DFT results

1. Y4Pd12Ga (Im-3m): r²SCAN interband ε2 at 3 eV 14, interband ε2 at 5 eV 7.2
2. orthorhombic VCrB4 (Immm): r²SCAN (remark: With all its spins parallel, the crystal lies 0.27 meV per spin above this order in r2SCAN, which is far less than in the model. So its spins don't follow the model, and none of these values can be relied on) mean atomic spin moment of vanadium including its induced spin density 0.64 Bohr magnetons, mean atomic spin moment of chromium including its induced spin density 1.93 Bohr magnetons
3. rhombohedral scandium sesquioxide (R-3c): HSE computed bandgap energy 6.03 eV [expt.: Sc2O3 (Ia-3): band gap 6.0 eV (approximate)]
4. VNiB2 (Pnma): r²SCAN magnitude of e²qQ/h at the Ni site 9.23 MHz, highest nuclear quadrupole resonance frequency of nickel 4.86 MHz